Calculated properties

crystal  system  method  remark  result
bare TiN(100) surface  reaction [C2F3O2]* + Ru(tmm)(CO)3 → [C2F3O2]Ru(tmm)(CO)2* + CO (Ru(tmm)(CO)3 = tricarbonyl(trimethylenemethane)ruthenium) at a full inhibitor layer of CF3COOH (bound by CF3COOH → C2O2F3* + ½ H2; 5.6 per nm²), at a gas pressure of 10 Pa, in a 1.78 nm² simulation cell  transition-state theory on r2SCAN+rVV10  not checked against measurements; from a constrained structure, not a true saddle; its electronic state is in doubt; the final products' energy is unknown; with estimated vibrations  lg(r_net / s⁻¹) per site, competing pathways excluded, T = 150 °C -91.0; lg(r_net / s⁻¹) per site, competing pathways excluded, T = 250 °C -74.0; lg(r_net / s⁻¹) per site, competing pathways excluded, T = 350 °C -62.5
hydroxylated m-ZrO₂(1̄11), bridging OH coverage 4.5 nm⁻²  reaction O-H* + MoCl5 → O-MoCl4* + HCl at a full inhibitor layer of butanethiol (bound by BuSH + OH* → C4H9S* + H2O; 3.0 per nm²), less one molecule per cell,, at a gas pressure of 10 Pa, in a 1.33 nm² simulation cell  transition-state theory on optB88-vdW//r2SCAN+rVV10  not checked against measurements; from a constrained structure, not a true saddle; the true top may be higher; with estimated vibrations  lg(r_net / s⁻¹) per site, competing pathways excluded, T = 250 °C -2.2; lg(r_net / s⁻¹) per site, competing pathways excluded, T = 400 °C 1.3; lg(r_net / s⁻¹) per site, competing pathways excluded, T = 550 °C 3.0
bare W(110)  reaction [C5H4N]* + Mo(PhEt)2 → [C5H4N]Mo(PhEt)* + PhEt (Mo(PhEt)2 = bis(ethylbenzene)molybdenum) at a full inhibitor layer of pyridine (bound by pyridine → C5H4N* + ½ H2; 4.7 per nm²), 1.48 nm² cell, gas at 10 Pa  transition-state theory on r2SCAN+rVV10  not checked against measurements; a structure isn't fully relaxed; from a constrained structure, not a true saddle; the final products' energy is unknown; with estimated vibrations  lg(r_net / s⁻¹) per site, competing pathways excluded, T = 150 °C -51.9; lg(r_net / s⁻¹) per site, competing pathways excluded, T = 250 °C -42.6; lg(r_net / s⁻¹) per site, competing pathways excluded, T = 350 °C -36.2
amorphous SiO2 with 4.1 OH per nm²  reaction [C4H9O3P]H* + HfCp(NMe2)3 → [C4H9O3P]Hf(C5H5)(NMe2)2* + HNMe2 (HfCp(NMe2)3 = (cyclopentadienyl)tris(dimethylamido)hafnium) at a full inhibitor layer of butylphosphonic acid (bound by BuPO3H2 + OH* → PC4H10O3* + H2O; 3.4 per nm²), less one molecule per cell,, 1.45 nm² cell, gas at 10 Pa  transition-state theory on ωB97M-V//r2SCAN+rVV10  not checked against measurements; an upper limit; one patch of a glass that a learned potential made; the slab has a lower form; with estimated vibrations  lg(r_net / s⁻¹) per site, competing pathways excluded, T = 150 °C 4.1; lg(r_net / s⁻¹) per site, competing pathways excluded, T = 250 °C 4.1; lg(r_net / s⁻¹) per site, competing pathways excluded, T = 350 °C 4.0
bare (001) face of TiSi₂ in the C54 structure (Strukturbericht notation)  reaction AcOH → C2H3O2* + H* (by C-H scission; AcOH = acetic acid), at a gas pressure of 10 Pa, in a 1.57 nm² simulation cell  transition-state theory on optB88-vdW//r2SCAN+rVV10  r2SCAN+rVV10 missed its lab check on sticking probabilities; assumes that the H is carried off; includes a rearrangement of the surface; other bonds change too; the slab has a lower form; with estimated vibrations  lg(r_net / s⁻¹) per site, competing pathways excluded, T = 150 °C -5.1; lg(r_net / s⁻¹) per site, competing pathways excluded, T = 250 °C -1.6; lg(r_net / s⁻¹) per site, competing pathways excluded, T = 350 °C 0.7; lg(r_net / s⁻¹) per site, competing pathways excluded, T = 450 °C 1.3
amorphous TiO₂ with 4.1 OH/nm²  reaction [C4H9S]* + Ti(NMe2)4 → NMe2* + [C4H9S]Ti(NMe2)3 (Ti(NMe2)4 = tetrakis(dimethylamido)titanium) at a full inhibitor layer of butanethiol (bound by BuSH + OH* → C4H9S* + H2O; 2.7 per nm²), less one molecule per cell,, at a gas pressure of 10 Pa, in a 1.46 nm² simulation cell  transition-state theory on rev-vdW-DF2//r2SCAN+rVV10  not checked against measurements; no saddle was found; one patch of a glass that a learned potential made; the adsorbed product is only the whole precursor, with a bridging ligand; the products lie above the transition state; with estimated vibrations  lg(r_net / s⁻¹) per site, competing pathways excluded, T = 150 °C 2.9; lg(r_net / s⁻¹) per site, competing pathways excluded, T = 250 °C 3.1; lg(r_net / s⁻¹) per site, competing pathways excluded, T = 350 °C 3.1
amorphous Ta₂O₅ with 4.7 OH/nm²  reaction O-H* + MoO2Cl2 → O-MoOCl2(OH)* at a full inhibitor layer of aniline (bound by aniline + OH* → C6H6N* + H2O; 3.9 per nm²), less one molecule per cell,, at a gas pressure of 10 Pa, in a 1.27 nm² simulation cell  transition-state theory on r2SCAN+rVV10  not checked against measurements; an unconfirmed saddle; one patch of a glass that a learned potential made; the product can fall back, so it assumes a further step that takes 1 s; the slab has a lower form; with estimated vibrations  lg(r_net / s⁻¹) per site, competing pathways excluded, T = 250 °C -6.3; lg(r_net / s⁻¹) per site, competing pathways excluded, T = 400 °C -8.0; lg(r_net / s⁻¹) per site, competing pathways excluded, T = 550 °C -9.1
pristine Mo(110)  reaction MoCl5 → MoCl4* + Cl* at a full inhibitor layer of acetylacetone (enol) (bound by Hacac → C5H7O2* + ½ H2; 3.3 per nm²), less one molecule per cell,, at a gas pressure of 10 Pa, in a 1.54 nm² simulation cell  transition-state theory on rev-vdW-DF2//r2SCAN+rVV10  not checked against measurements; an unconfirmed saddle; the product can fall back, so it assumes a further step that takes 1 s; with estimated vibrations  lg(r_net / s⁻¹) per site, competing pathways excluded, T = 250 °C -3.2; lg(r_net / s⁻¹) per site, competing pathways excluded, T = 400 °C -2.5; lg(r_net / s⁻¹) per site, competing pathways excluded, T = 550 °C -2.1
pristine Ru(0001)  reaction HfCp(NMe2)3 → Hf(C5H5)(NMe2)2* + NMe2* (HfCp(NMe2)3 = (cyclopentadienyl)tris(dimethylamido)hafnium) at a full inhibitor layer of acetic acid (bound by AcOH → C2H3O2* + ½ H2; 7.6 per nm²), less one molecule per cell,, at a gas pressure of 10 Pa, in a 1.57 nm² simulation cell  transition-state theory on optB88-vdW//r2SCAN+rVV10  not checked against measurements; from a constrained structure, not a true saddle; the final products' energy is unknown; with estimated vibrations  lg(r_net / s⁻¹) per site, competing pathways excluded, T = 150 °C -44.9; lg(r_net / s⁻¹) per site, competing pathways excluded, T = 250 °C -37.7; lg(r_net / s⁻¹) per site, competing pathways excluded, T = 350 °C -32.7
bare Ge(100), with buckled dimers (p(2×2))  reaction SiHCl3 → SiHCl2* + Cl*, 1.28 nm² cell, gas at 10 Pa  transition-state theory on optB88-vdW//r2SCAN+rVV10  r2SCAN+rVV10 missed its lab check on sticking probabilities; a lower path may exist; the product can fall back, so it assumes a further step that takes 1 s  lg(r_net / s⁻¹) per site, competing pathways excluded, T = 150 °C 0.0; lg(r_net / s⁻¹) per site, competing pathways excluded, T = 250 °C 0.0; lg(r_net / s⁻¹) per site, competing pathways excluded, T = 350 °C -0.7; lg(r_net / s⁻¹) per site, competing pathways excluded, T = 450 °C -2.1
amorphous Al₂O₃ with 7.2 OH/nm²  reaction Mo(MeCp)(CO)2(NO) → Mo(MeCp)(CO)(NO)* + CO (Mo(MeCp)(CO)2(NO) = dicarbonyl(methylcyclopentadienyl)(nitrosyl)molybdenum) at a full inhibitor layer of (dimethylamino)trimethylsilane (bound by SiMe3(NMe2) + H* → SiC3H9* + C2H7N; 2.7 per nm²), at a gas pressure of 10 Pa, in a 1.11 nm² simulation cell  transition-state theory on ωB97M-V//r2SCAN+rVV10  not checked against measurements; an unconfirmed saddle; one patch of a glass that a learned potential made; the slab has a lower form; with estimated vibrations  lg(r_net / s⁻¹) per site, competing pathways excluded, T = 150 °C -18.0; lg(r_net / s⁻¹) per site, competing pathways excluded, T = 250 °C -15.1; lg(r_net / s⁻¹) per site, competing pathways excluded, T = 350 °C -13.1
a-Si₃N₄ with 4.3 NH₂/nm² and 4.3 NH/nm²  reaction [C5H7O2]* + Ti(NMe2)4 → NMe2* + [C5H7O2]Ti(NMe2)3 (Ti(NMe2)4 = tetrakis(dimethylamido)titanium) at a full inhibitor layer of acetylacetone (enol) (bound by Hacac + NH2* → C5H7O2* + NH3; 3.4 per nm²), at a gas pressure of 10 Pa, in a 1.16 nm² simulation cell  transition-state theory on rev-vdW-DF2//r2SCAN+rVV10  not checked against measurements; from a constrained structure, not a true saddle; its edge-sharing tetrahedra may be unusually reactive; one patch of a glass that a learned potential made; the final products' energy is unknown; the slab has a lower form; with estimated vibrations  lg(r_net / s⁻¹) per site, competing pathways excluded, T = 150 °C -61.4; lg(r_net / s⁻¹) per site, competing pathways excluded, T = 250 °C -50.4; lg(r_net / s⁻¹) per site, competing pathways excluded, T = 350 °C -43.0